## alpha-ZrSi in Pnma, #62, r2SCAN structure, axes b < c < a
PBEsol + Boltzmann transport with a constant mean free path results
remark: not checked against measurements
transverse orbital magnetoresistance Δρ/ρ at Bλ = 100 T nm (averaged over three axes): 3.8 %
transverse orbital magnetoresistance Δρ/ρ at Bλ = 1000 T nm (averaged over three axes): 120 %
longitudinal orbital magnetoresistance Δρ/ρ at Bℓ = 100 T nm, averaged over three axes: 1.7 %
longitudinal orbital magnetoresistance Δρ/ρ at Bℓ = 1000 T nm, averaged over three axes: 34 %

## one Cs atom on free-standing monolayer 1H-WSe2 with two Se vacancies, one in each face and as close as they can be, where it lands
r²SCAN+rVV10 results
remark: this method missed its lab check
atom–sheet distance, measured from the sheet's mid-plane: 3.76 Å

## underdense amorphous InGaZnO4 of density 5.24 g/cm³, O vacancy (charge +1; the missing O was bonded to 2 In and 1 Ga; nearest metals In at 1.9 Å, In at 2.0 Å, Ga at 2.1 Å, Ga at 2.9 Å and In at 3.5 Å)
HSE06 results
remark: not checked against measurements; a learned potential made the glass
energy relative to the average of the two neighboring charge states (positive if this form is never stable): 0.63 eV

## one Co atom on free-standing monolayer 1T-HfS2 with two S vacancies, one in each face and as close as they can be
r²SCAN+rVV10 results
remark: this method missed its lab check; may not be converged
depth of the deepest binding site below the free-atom energy (positive if bound): 4.85 eV
energy at the penetration transition state, referenced to the free atom: -3.14 eV
lowest-energy-site energy with respect to bulk cobalt: 0.05 eV
formation energy of the pass-through transition state, referenced to bulk Co: 1.75 eV
energy of the most strongly bound site measured from the adatom state on the pristine sheet: -1.31 eV
saddle-point energy for permeation through the sheet, relative to an adatom on the pristine sheet: 0.40 eV

## copper interstitial in amorphous GeSe, charge +1, mean over cells
HSE06 on r²SCAN geometries results
remark: not checked against measurements; a learned potential made the glass
barrier to diffuse 10 Å from its lowest-energy site: 0.67 eV

## SrPdCd2 in Cmcm, r2SCAN structure, axes a < c < b
r²SCAN with spin–orbit coupling results
Sharvin conductance per unit area through the (111) plane: 0.504 ×10¹⁵ S/m²

## CH3C(CH)OH* → CH3C(CH)O* + H* on Ru(10-15)
optB88-vdW//rev-vdW-DF2 results
remark: not checked against measurements
reaction energy relative to isolated adsorbed species, without coadsorbate interactions: -0.67 eV

## thermal ALD of TiSi on Si-terminated TiSi(210) (axes b < c < a) from TiCl4, then SiHCl3, then H2, doses: 10 Pa for 2 s then 100 Pa for 10 s then 100 Pa for 10 s, with 5 s purges
a mean-field microkinetic model on r²SCAN+rVV10//rev-vdW-DF2 (worse than guessing on published processes) results
remark: this model missed its lab check; no growth of TiSi; that may be false, as this functional puts deposition too far uphill
net Si loading per cycle at T = 400 °C: 0.00 atoms/nm²
net Ti loading per cycle at T = 400 °C: 0.00 atoms/nm²

## the gas-phase dissociation HfF3(NH3) → HfF2(NH3) + F
ωB97M-V//ωB97X-D3(BJ) results
remark: not checked against measurements; the spin-orbit correction may lower a closed shell slightly too much
dissociation energy at 0 K: 6.62 eV

## B–O bond scission by F⁻(aq) in the BF2–OSi(OH)3 cluster model of borosilicate glass, 3 further explicit waters, etchant at 1 mol/L, associative path
B3LYP-D4/C-PCM results
remark: this method missed its lab check; a lower path may exist
Gibbs free energy increase at 25 °C between the two points that define the ωB97M-V barrier: 135.8 kJ/mol

## a-SiO2 with a surface OH coverage of 4.1 per nm², reaction O-H* + GeH4 → O-GeH3* + H2, 1.45 nm² cell, gas at 10 Pa
transition-state theory on ωB97M-V//r²SCAN+rVV10 results
remark: r2SCAN+rVV10 missed its lab check on sticking probabilities; one patch of a glass that a learned potential made; the slab has a lower form
log10 of the backward rate constant (s⁻¹) at 250 °C: -6.7
log10 of the reactive sticking coefficient at 250 °C: -17.4

## the aqueous cleavage of the Si-F bond of SiH3-F by water, 3 further explicit waters, in pure water, associative path
ωB97M-V/SMD//B3LYP-D4 results
remark: this method missed its lab check
Gibbs free energy of the reactant complex relative to the separated reactants at 25 °C: 21.1 kJ/mol
Gibbs free energy of the first intermediate (adduct) relative to the separated reactants at 25 °C: 17.0 kJ/mol
ΔG(IM2) relative to isolated reactants (adduct, T = 25 °C): 64.9 kJ/mol
free energy of the product complex with respect to the isolated reactants at 25 °C: 27.6 kJ/mol

## formation of the Mn(CO)3⁺/OH⁻ ion pair in electron collisions with free Mn(OH)(CO)3 molecules
B2GP-PLYP-D3(BJ)//ωB97X-D3(BJ) results
remark: not checked against measurements
0 K thermochemical limit for the reaction: 9.91 eV

## wurtzite GaN with Zn on 8.33% of the cation sites and Zr on 8.33% of the cation sites, stress-free, one quasi-random Ga40Zn4Zr4N48 cell, lowest unconstrained path found for polarization reversal in 48 formula units
r²SCAN+rVV10 results
remark: not checked against measurements
ferroelectric switching barrier: 107.1 meV per formula unit

## amorphous Al2O3 film surface carrying 7.2 fluorine atoms per nm², reaction Al(CH3)* + 2 F* → Al vacancy + AlF2(CH3)(g) at a top Al atom (originally bonded to 2 O and 2 F), 1.11 nm² cell
rev-vdW-DF2//r²SCAN+rVV10 results
remark: not checked against measurements; one patch of a glass that a learned potential made; the surface is metastable, as it has a lower form
energy required for desorption of the etch product: 2.64 eV

## bare (110) face of tungsten, tetrakis(dimethylamido)hafnium adsorbed on a full inhibitor layer of 1,3-diisopropylimidazol-2-ylidene (bound by IiPr → C9H15N2* + ½ H2; 1.3 per nm²), 1.48 nm² cell
rev-vdW-DF2//r²SCAN+rVV10 results
remark: not checked against measurements; the reference layer relaxed to a lower form
non-dissociative adsorption energy (negative if bound): -0.93 eV

## baddeleyite (ZrO2), N(O)-V(O) pair, in the lowest form on its migration path
r²SCAN results
remark: a rival form or path lies close; not checked against measurements
algebraically smallest eigenvalue of Pij, the elastic dipole tensor, in the -1 charge state with EF at the valence-band edge (positive if the crystal expands): -0.9 eV
middle principal elastic dipole moment at charge -1, Fermi level at VBM (sign convention: positive expands the crystal): 0.2 eV
highest principal component of the elastic dipole tensor, P_max (charge state -1, Fermi level at the valence band maximum, positive for expansion of the host): 5.7 eV

## cleavage by aqueous HCl of the Zr–N bond in a Zr(OH)3-NH2 cluster modeling the oxidized surface of zirconium nitride, 3 further explicit waters, etchant at 1 mol/L, its parts already together, a path on which the metal first binds the new group
PBE0-D3(BJ)/SMD//B3LYP-D4 results
remark: this method missed its lab check; the change with temperature is unreliable; the metal has fewer neighbors than in many solids, so may react far more easily than its film; the metal may hold too few waters; ωB97M-V's barriers on metals are below measured ones
decadic logarithm of the Eyring–Polanyi rate per bond in s⁻¹ at 80 °C with the pre-formed etchant complex at 1 mol dm⁻³: 5.1

## polar orthorhombic (Pca2_1) Hf0.5Zr0.5O2, Al on 6.25% of cation sites, compensating O vacancies on 1.56% of O sites, uncompensated O vacancies on 3.12% of O sites, stress-free, one quasi-random Hf15Zr15Al2O61 cell, single domain, axis 1 the long one and 3 along the polarization as counted from fluorite
LDA results
remark: not checked against measurements
d33,f piezo coefficient of a clamped thin film (c-axis direction): -3.73 pm/V

## gaseous Ru(EtCp)(CO)⁻, triplet, anion of: carbonyl(ethylcyclopentadienyl)ruthenium
ωB97X-D3(BJ) results
minimum Ru–C distance between central atom and ligand: 1.816 Å
longest Ru(center)–C(ligand) distance: 2.330 Å
C-Ru-EtCp angle: 136 degrees

## ordered Hf0.5Zr0.5O2 in Pc, #7, Al(Hf)-Al(Hf) pair, polar orthorhombic phase, Hf and Zr in alternate (001) planes, charge -2
r²SCAN results
remark: such values missed their lab check
O 1s binding energy shift relative to defect-free bulk in the initial-state approximation (single atom 1.0 Å from the defect centre): -0.70 eV
O 1s binding energy shift relative to defect-free bulk in the initial-state approximation (single atom 1.7 Å from the defect centre): -1.22 eV
O 1s binding energy shift from the defect-free crystal in the initial-state approximation, for one atom 2.4 Å from the defect centre (lower value of 2 site types at this distance): -0.59 eV
initial-state O 1s core-level shift (CLS, binding-energy scale) from pristine bulk for one atom in the shell 2.4 Å from the defect center, higher in value of the shell's 2 site classes: -0.51 eV
O 1s binding energy shift relative to defect-free bulk in the initial-state approximation (single atom 2.7 Å from the defect centre): -0.37 eV
O 1s binding energy shift from the defect-free crystal in the initial-state approximation, for one atom 2.8 Å from the defect centre (lower value of 2 site types at this distance): -0.45 eV

## monoclinic HfO2(001) on amorphous SiO2, Hf atom (bonded to 6 O at 1.95 to 2.27 Å; 2.3 Å from the defect's centre; 1.4 Å into the monoclinic HfO2 from the interface) at an O vacancy (charge +2; 1.5 Å into the monoclinic HfO2 from the interface) in a stack
r²SCAN ΔSCF on HSE06 geometries results
remark: atoms' shifts narrowly missed their lab check; one small model of the interface; the frozen core made Hf's shifts 21% too large in test molecules
ΔBE of Hf 4f (reference: mean line inside monoclinic HfO2, defect absent): 1.59 eV

## amorphous In-Ga-Zn oxide (In:Ga:Zn = 4:2:3), Zn atom (neighbours O at 1.95, 1.96, 1.97 and 2.07 Å; nearest metal Zn at 2.93 Å; 2.36 Å from the defect) at an O vacancy (charge +2; the missing O was bonded to 2 In and 2 Zn; nearest metals In at 2.2 Å, Zn at 2.3 Å, Zn at 2.4 Å, In at 2.5 Å and In at 3.4 Å)
HSE06 ΔSCF on r²SCAN geometries results
remark: not checked against measurements; a learned potential made the glass; without the cell's charged background, about 0.2 eV higher per unit of positive charge
Zn 2p chemical shift in binding energy, referenced to the average of all Zn sites in the defect-free film: 0.34 eV

## a-HfO2 with a surface OH coverage of 6.7 per nm², reaction [C2H5S]* + HfCl4 → Cl* + [C2H5S]HfCl3 at a full inhibitor layer of ethanethiol (bound by EtSH + OH* → C2H5S* + H2O; 3.3 per nm²), less one molecule per cell,, 1.19 nm² cell, gas at 10 Pa
transition-state theory on optB88-vdW//r²SCAN+rVV10 results
remark: not checked against measurements; in the adsorbed product the ligand only bridges to the surface; one patch of a glass that a learned potential made; with estimated vibrations
−kB d ln k_des/d(1/T) of the gaseous product at 250 °C: 1.61 eV
250 °C desorption rate constant of the gaseous product, as log10(k/s⁻¹): 4.5